| compound | theory | remark | static dielectric constant ε0 |
|---|---|---|---|
| amorphous Sb22Ge20Se58 | DFT-r2SCAN | a learned potential made the glass | 19.122 |
| amorphous Zn52Sn48 oxide | DFT-r2SCAN | a learned potential made the glass | 13.979 |
| a-Ge22Se53Te25 | r2SCAN+rVV10 | a learned potential made the glass | 11.6 |
| amorphous 49.4SiO2–23.5Al2O3–27.2HfO2 (mol%) | DFT-r2SCAN | a learned potential made the glass | 8.260 |
| amorphous 46SiO2–39.1HfO2–14.9Al2O3 (mol%) | DFT-r2SCAN | a learned potential made the glass | 8.251 |
| amorphous 28.2In2O3–47.4ZnO–24.4SiO2 (mol%) | DFT-r2SCAN | a learned potential made the glass | 12.910 |
| a-Ge13Se65Te22 | r2SCAN+rVV10 | a learned potential made the glass | 13.3 |
| amorphous 55SiO2–27CaO–18ZrO2 (mol%) | DFT-r2SCAN | a learned potential made the glass | 9.142 |
| amorphous 67HfO2–11.7La2O3–11.2SiO2–10.1ZrO2 (mol%) | DFT-r2SCAN | a learned potential made the glass | 18.027 |
| a-Si10Te50S40 | r2SCAN+rVV10 | a learned potential made the glass | 29.5 |
| amorphous Si67Al17Sr16 oxide | DFT-r2SCAN | a learned potential made the glass | 6.155 |
| amorphous 39.6Ta2O5–36GeO2–20.1SiO2–4.3Nb2O5 (mol%) | DFT-r2SCAN | a learned potential made the glass | 12.563 |
| a-Si31Ge7Te62 | DFT-r2SCAN | a learned potential made the glass | 11.321 |
| amorphous 56.1Ta2O5–37.4SiO2–6.5Al2O3 (mol%) | DFT-r2SCAN | a learned potential made the glass | 12.010 |
| amorphous Si60Y29Al11 oxide | DFT-r2SCAN | a learned potential made the glass | 9.228 |
| amorphous Si72Y28 oxynitride with 60% N | DFT-r2SCAN | a learned potential made the glass | 11.721 |
| amorphous Ta76Ba17Ti7 oxide | DFT-r2SCAN | a learned potential made the glass | 20.278 |
| a-Ge29Te31S24Se16 | DFT-r2SCAN | a learned potential made the glass | 13.427 |
| amorphous Al68Sr32 oxide | DFT-r2SCAN | a learned potential made the glass | 9.674 |
| amorphous Sn55Ga21In19Zn5 oxide | DFT-r2SCAN | a learned potential made the glass | 13.198 |
| amorphous Si83Ba17 oxide | DFT-r2SCAN | a learned potential made the glass | 5.850 |
| a-Sb27P7Te66 | DFT-r2SCAN | a learned potential made the glass | 44.893 |
| amorphous As8Se86S6 | DFT-r2SCAN | a learned potential made the glass | 8.672 |
| amorphous Si58Mg21P21 oxide | DFT-r2SCAN | a learned potential made the glass | 4.858 |